Calculations on Cd4ZnSeTe4 (I-4m2) (-2.25% biaxial strain in the (001) plane) with r2SCAN yield a lowest optical phonon at the zone centre (negative if imaginary) of 28.13 cm⁻¹.

Calculations on Bi3S3O2 (I4/mmm) (+2.4% biaxial strain in (001), no Poisson relaxation) with rVV10 yield a lowest optical phonon at the zone centre (negative if imaginary) of -67.51 cm⁻¹.

Calculations on SnIn4Se7 (P-3m1) with r²SCAN+rVV10 yield a lowest optical phonon at the zone centre (negative if imaginary) of -59.87 cm⁻¹.

Calculations on ZnCdSn2Sb4 (I-4) with r2SCAN yield a lowest optical phonon at the zone centre (negative if imaginary) of 41.83 cm⁻¹.